Simulation summary

amorphous InGaZnO4, O atom (bonded to 1 In, 1 Ga and 2 Zn; 2.91 Å from the defect) at an O vacancy with one H 2.7 Å away (charge -1; as H on metal; the missing O was bonded to 1 In and 3 Zn; the metals nearest to the vacant site are In at 1.4 Å, Zn at 2.2 Å, Zn at 2.4 Å, Zn at 3.0 Å and In at 3.2 Å) by DFT-r2SCAN (remark: such values missed their lab check; a learned potential made the glass; metals trap two of the electrons, and in HSE06 such forms are almost never as stable as charge +1; includes a lasting rearrangement of the glass) → ¹⁷O C_Q 3.16 MHz, quadrupolar asymmetry parameter ηQ 0.80
amorphous InGaO_x (In/Ga = 1/5), O atom (bonded to 1 In and 2 Ga at 1.80 to 2.46 Å), defect-free, melt-quenched sample 6 by r²SCAN with semicore states (remark: such values missed their lab check; a learned potential made the glass) → ¹⁷O C_Q -4.91 MHz
amorphous InGaO_x (In/Ga = 1/1), O atom (bonded to 2 In and 2 Ga at 1.89 to 2.27 Å), defect-free, melt-quenched sample 5 by LAK on r²SCAN geometries (remark: such values missed their lab check; a learned potential made the glass) → ¹⁷O C_Q -3.11 MHz
amorphous GaZnO_x (Ga/Zn = 1/2), O atom (bonded to 3 Zn; 3.18 Å from the defect) at an O vacancy with one H 2.4 Å away (charge -1; as H on metal; the missing O was bonded to 1 Ga and 3 Zn; the metals nearest to the vacant site are Zn at 1.6 Å, Ga at 1.8 Å, Zn at 2.0 Å, Zn at 2.5 Å and Zn at 3.5 Å) by LAK on r²SCAN geometries (remark: such values missed their lab check; a learned potential made the glass; metals trap two of the electrons, and in HSE06 such forms are almost never as stable as charge +1) → ¹⁷O C_Q 4.53 MHz